A Vac_Pt^0 center (next to 1 Ge, 2 Pd, 2 Pt and 5 Si) in monoclinic Pt3PdGeSi3 in Pm (32-atom supercell, referenced to the pure elements) was studied in PET-OMat-S (machine-learned potential), where its defect formation enthalpy ΔHf equals 2.2 eV.
Within PBE, violarite (FeNi2S4) in Fd-3m is found to have a computed electronic band gap of 0.0 eV.
rhombohedral GeSb2Se4 in R3m was studied in LDA, where its computed direct gap Eg,dir equals 0.258 eV.
Within r²SCAN, rhombohedral ordered In0.2Ga0.8As in R3m is found to have a directionally averaged hole effective mass (harmonic mean) of 0.118 m_e.
Within r²SCAN, a C_Ge^0 center in monoclinic ordered Si1.5Ge0.5C in C2 (36-atom supercell, referenced to the pure elements) (remark: doubtful: it includes the strain energy of another functional's geometry) is found to have a defect formation enthalpy ΔHf of -1.5 eV.
The (111) surface of L12 TiCo3 in Pm-3m (6.1 Å film) was studied in MEAM (force field), where its surface energy γ equals 2.4 J/m2.
tetragonal MnAu2 in I4/mmm was studied in PBEsol, where its total magnetic moment per atom equals 1.3 μB/atom. Experimentally, it has a saturation moment per atom of 1.13 μB (tetragonal, in a saturating field, field-induced ferromagnetic state, fields up to 300 kOe, pulsed-field magnetization).
Ta substituting for Zr (site 1 of 2) in HfZr3O8 in Amm2 (1 in 6) was studied in PBE, where its computed largest gap near EF equals 3.864 eV and its computed gap between the highest occupied and lowest unoccupied levels equals 0.000 eV.